Computed values

According to PBEsol, Nb_5 on clean α-Al2O3(0001) (no chemical reaction with the support) (remark: the same calculation in r2SCAN+rVV10 missed its lab check; the flat form isn't level) has an energy of the heaped or upright form less the flat-lying form of 0.07 eV. According to PBEsol, a 3-atom cluster of magnesium on an α-cristobalite SiO2(101) slab terminated with 4.9 single silanols nm⁻² (no chemical reaction with the support) (remark: the same calculation in r2SCAN+rVV10 missed its lab check; may include a change of the surface itself) has an energy of the heaped or upright form less the flat-lying form of 0.05 eV. According to rev-vdW-DF2, a 5-atom Zn cluster on monolayer h-BN (unreacted with the surface) (remark: the same calculation in r2SCAN+rVV10 missed its lab check; a larger cell may hold a lower, longer shape) has an energy of the heaped or upright form less the flat-lying form of -0.25 eV. At the r²SCAN+rVV10 level, Ta_3 cluster on monolayer MoTe2 (no chemical reaction with the support) (remark: this method missed its lab check; rests on an intact structure that is metastable against reacting with the surface; the program warned about an electronic state) shows an energy of the heaped or upright form less the flat-lying form of 0.99 eV. According to r²SCAN+rVV10, Nb_4 on clean rutile TiO2(110) (no chemical reaction with the support) (remark: this method missed its lab check; rests on an intact structure that is metastable against reacting with the surface; depends on the slab's thickness) has an energy of the heaped or upright form less the flat-lying form of 2.25 eV. According to PBEsol, a 3-atom Sb cluster on hydroxylated monoclinic HfO2(-111), with 2.3 terminal OH and 2.3 bridging OH per nm² (unreacted with the surface) (remark: the same calculation in r2SCAN+rVV10 missed its lab check) has an energy of the heaped or upright form less the flat-lying form of 0.04 eV. At the r²SCAN+rVV10 level, Fe_3 cluster on TiN(111) with NH at 100% of the next-layer N sites (no chemical reaction with the support) (remark: this method missed its lab check; rests on an intact structure that is metastable against reacting with the surface; its magnetic state differs between methods; an idealized termination) shows an energy of the heaped or upright form less the flat-lying form of 0.69 eV. At the HSE06+D3(BJ)//r²SCAN+rVV10 level, an adsorbed Sb4 cluster on the basal plane of monolayer 1T-SnS2 (no chemical reaction with the support) (remark: the same calculation in r2SCAN+rVV10 missed its lab check; the flat form isn't level) shows an energy of the heaped or upright form less the flat-lying form of -1.57 eV.